Simulation summary

a shorted capacitor of tetragonal (P4mm) PbZr0.5Ti0.5O3 (001) between V(001) electrodes, 16 cation planes thick, ending in (Zr,Ti)O2 below and PbO above, ordered alloy, bcc V strained to fit the film, single domain, polarized toward the top interface, planes counted from the interface that the polarization points away from / r²SCAN+rVV10 (remark: not checked against measurements; the electrode is strained by up to 5.3%) / density of states at the Fermi level in cation plane 13: 0.0014 per eV per cation / density of states at the Fermi level in cation plane 14: 0.013 per eV per cation / density of states at the Fermi level in cation plane 15: 0.041 per eV per cation / density of states at the Fermi level in cation plane 16: 0.27 per eV per cation
a shorted capacitor of tetragonal (P4mm) BaTiO3 (001) on SrO-ended SrRuO3(001) and under Pd(001), 17 cation planes thick, ending in TiO2, cubic perovskite SrRuO3 and fcc Pd strained to fit the film, abrupt single-domain model, polarized away from the top interface, planes counted from the interface that the polarization points away from / r²SCAN+rVV10 (remark: not checked against measurements) / density of states at the Fermi level in cation plane 13: 0.00036 per eV per cation / density of states at the Fermi level in cation plane 14: 2.9e-05 per eV per cation / density of states at the Fermi level in cation plane 15: 0.0046 per eV per cation / density of states at the Fermi level in cation plane 16: 0.0012 per eV per cation / density of states at the Fermi level in cation plane 17: 0.069 per eV per cation
short-circuited capacitor of tetragonal P4mm PbZr$_{0.5}$Ti$_{0.5}$O$_{3}$(001) with Co-terminated CoAl(001) electrodes, 17 cation planes thick, ending in PbO, ordered alloy, CsCl-type CoAl strained to fit the film, abrupt single-domain model, planes counted from the interface that the polarization points away from / r²SCAN+rVV10 (remark: not checked against measurements) / density of states at the Fermi level in cation plane 13: 0.00063 per eV per cation / density of states at the Fermi level in cation plane 14: 0.0025 per eV per cation / density of states at the Fermi level in cation plane 15: 0.029 per eV per cation / density of states at the Fermi level in cation plane 16: 0.058 per eV per cation / density of states at the Fermi level in cation plane 17: 0.54 per eV per cation
short-circuited Pt(001)/PbTiO$_{3}$(001)/Pt(001) capacitor with a tetragonal P4mm film, 17 cation planes thick, ending in TiO2, fcc Pt strained to fit the film, abrupt single-domain model, with Al in place of all the outermost cations at its top interface, polarized toward the top interface, reached by spontaneous reversal from the opposite polarity, planes counted from the interface that the polarization points away from / r²SCAN+rVV10 (remark: not checked against measurements) / density of states at the Fermi level in cation plane 13: 0.0047 per eV per cation / density of states at the Fermi level in cation plane 14: 0.0012 per eV per cation / density of states at the Fermi level in cation plane 15: 0.12 per eV per cation / density of states at the Fermi level in cation plane 16: 0.031 per eV per cation / density of states at the Fermi level in cation plane 17: 0.0020 per eV per cation